First-principles data

Crystal	Space group	Case	Method	Remark	Defect formation enthalpy ΔHf [eV]
InGa3Al2N6	C222	neutral In-on-Ga antisite (site 2 of 2), 24-atom cell, from the pure elements	HSE06	doubtful: it includes the strain energy of another functional's geometry	1.65
ZnHgCd2S4	Pmm2	neutral antisite Hg on the Zn sublattice, 32-atom supercell, referenced to the pure elements	r²SCAN+SOC	doubtful: it includes the strain energy of another functional's geometry	1.43
La5Sb3Br	P63/mcm	neutral Sb vacancy, 36-atom cell, from the pure elements	r²SCAN+SOC	doubtful: it includes the strain energy of another functional's geometry	4.38
La4Rh3	I-43d	neutral La-on-Rh antisite, 28-atom cell, La-rich	HSE06	doubtful: it includes the strain energy of another functional's geometry	1.51
TiAl2	I4/mmm	neutral Al vacancy, 27-atom cell, Ti-rich	mBEEF	doubtful: it includes the strain energy of another functional's geometry	1.22
Zn3CuSc3Si2	P31m	neutral Sc vacancy, 27-atom supercell, referenced to the pure elements	BEEF-vdW	doubtful: it includes the strain energy of another functional's geometry	3.19
SnGa3Zn4La2	P-4m2	neutral Zn interstitial, 30-atom supercell, referenced to the pure elements	PBEsol	-	2.09
GaEu3O6	Cmc21	neutral Xe at an interstitial site, 40-atom supercell, referenced to the pure elements	r2SCAN	doubtful: it includes the strain energy of another functional's geometry	9.29
Hf2V3Rh	R-3m	neutral Rh-on-Hf antisite, 24-atom cell, from the pure elements	LAK	doubtful: it includes the strain energy of another functional's geometry	0.64
HfRh2Zn	P4/mmm	neutral Hf vacancy, 32-atom cell, from the pure elements	HSE06	doubtful: it includes the strain energy of another functional's geometry	4.24
Pd3Al	P4/mbm	neutral Al-on-Pd antisite (12-fold site), 32-atom cell, Pd-rich	PET-MAD-S 1.6 (machine-learned potential)	-	1.78
ZnCuRhLa	R3m	neutral antisite Rh on the La sublattice, 32-atom supercell, referenced to the pure elements	PBEsol	-	3.31
Pb4GeTe5	C2/m	neutral Te vacancy (site 2 of 3), 30-atom supercell, referenced to the pure elements	MS2	-	2.12
Hf2RuSi2	C2/m	neutral Ru vacancy, 30-atom cell, from the pure elements	PBEsol	-	2.18
Bi2ScNaO6	R3	neutral antisite Sc on the Bi sublattice (site 2 of 2), 30-atom supercell, referenced to the pure elements	LDA	doubtful: it includes the strain energy of another functional's geometry	-5.40
AuScO3	Cmmm	neutral Au interstitial, 30-atom supercell, referenced to the pure elements	MACE-MPA-0 (machine-learned potential)	-	2.60
Mg2CdZnO4	P4/mmm	neutral O vacancy (next to 1 Cd, 3 Mg and 2 Zn), 32-atom cell, from the pure elements	HSE06	doubtful: it includes the strain energy of another functional's geometry	4.61
FeLa2Ge4	Amm2	neutral Ge vacancy (site 1 of 4), 35-atom supercell, referenced to the pure elements	MACE-MPA-0 (machine-learned potential)	-	1.66
WZrPdSe6	-	neutral antisite W on the Se sublattice (site 3 of 6) in a sheet, 27-atom supercell, referenced to the pure elements	LDA	doubtful: it includes the strain energy of another functional's geometry	3.08
Zn2AgY5	Fmmm	neutral antisite Zn on the Ag sublattice, 32-atom supercell, referenced to the pure elements	HSE06	doubtful: it includes the strain energy of another functional's geometry	-0.11
ZrCu4Zn	F-43m	neutral Zr-on-Cu antisite, 24-atom cell, from the pure elements	HSE06	doubtful: it includes the strain energy of another functional's geometry	2.63
Ta2HfC2	Immm	neutral antisite Ta on the Hf sublattice, 35-atom supercell, referenced to the pure elements	r2SCAN	-	0.81
Bi2RuSc6	P-62m	neutral antisite Ru on the Bi sublattice, 27-atom supercell, referenced to the pure elements	HSE06	doubtful: it includes the strain energy of another functional's geometry	1.04
4H-GeC	P63mc	neutral Ge-on-C antisite (site 1 of 2), 32-atom cell, C-rich	AM05	doubtful: it includes the strain energy of another functional's geometry	2.36
ordered In0.6Al0.4Sb	I-4m2	neutral In vacancy (site 1 of 2), 30-atom supercell, referenced to the pure elements	HSE06	doubtful: it includes the strain energy of another functional's geometry	3.20
Ta4WRu3	I4/mmm	neutral W vacancy, 32-atom cell, from the pure elements	r²SCAN-L	doubtful: it includes the strain energy of another functional's geometry	1.51
ordered Sn0.5Ge0.5Se	P3m1	neutral Ge vacancy (site 2 of 3), 36-atom supercell, referenced to the pure elements	HSE06	doubtful: it includes the strain energy of another functional's geometry	0.37
Al2In2P3As	P3m1	neutral In vacancy (site 2 of 2), 32-atom supercell, referenced to the pure elements	PBEsol	doubtful	3.82
Ga2Al3N5	R3m	neutral N interstitial, 40-atom cell, from the pure elements	N12	doubtful: it includes the strain energy of another functional's geometry	4.39
AlCrMnO4 spinel	Imma	neutral antisite Cr on the Al sublattice, 28-atom supercell, referenced to the pure elements	r²SCAN+rVV10	-	2.12
In6P3As2Sb	Pm	neutral P vacancy (site 3 of 3), 24-atom supercell, referenced to the pure elements	SevenNet-0 (machine-learned potential)	-	1.64
NiY2Si3	P6/mmm	neutral Y vacancy (next to 12 Si), 24-atom supercell, referenced to the pure elements	PBEsol	-	4.64